* cobalt segregated at the Mo(001)∥TiN(001) coincidence interface, solute coverage 1 atom per 0.79 nm², 8:9 coincidence cell, 45° rotation, TiN strained -0.7% and -0.7%: r2SCAN (remark: this method missed its lab check; an idealized interface, with no sites tried inside the TiN) free-surface minus interface segregation energy per solute atom (Rice-Wang, negative = embrittling), with the solute on the TiN fracture surface 4.01 eV, change in interfacial work of separation ΔW<sub>sep</sub> per area, solute on the TiN side after fracture 0.81 J/m²
* magnesium at the coincidence-lattice interface of molybdenum (110) with the (0001) face of β-phase Si<sub>3</sub>N<sub>4</sub>, solute coverage 1 atom per 1.05 nm², 15:2 coincidence cell, 19.5° rotation, Si<sub>3</sub>N<sub>4</sub> strained 3.6% and 1.5%: r2SCAN (remark: this method missed its lab check; an idealized interface, with no sites tried inside the Si3N4; the fracture surfaces are metastable) change in Griffith work of interfacial separation per solute atom (Rice-Wang, negative if embrittling), solute on the molybdenum fracture surface 0.14 eV, ΔW<sub>sep</sub> per unit area, solute staying with the Mo slab on separation 0.02 J/m²
* Cu(111)/bcc Ta(110) CSL heterointerface containing O, interfacial solute density of one atom per 0.78 nm², 14:10 surface cells in coincidence at 10.2°, tantalum layer strained by 3.1% and -2.7%: PBEsol (remark: the same calculation in r2SCAN missed its lab check; an idealized interface, with no sites tried inside the Ta; the conductor would break within itself first) change in Griffith work of interfacial separation per solute atom (Rice-Wang, negative if embrittling), solute on the tantalum fracture surface -0.87 eV
* N at the Σ13 (431)[-111] symmetric tilt grain boundary in fcc Cu, one segregated atom for every 0.98 nm² of boundary: r2SCAN (remark: only its sign was checked against measurements) free-surface minus interface segregation energy per solute atom (Rice-Wang, negative = embrittling), with the solute at its as-cleaved surface site -0.14 eV, change in the Griffith work of interfacial separation due to the solute (solute left at the site where cleavage finds it) -0.02 J/m²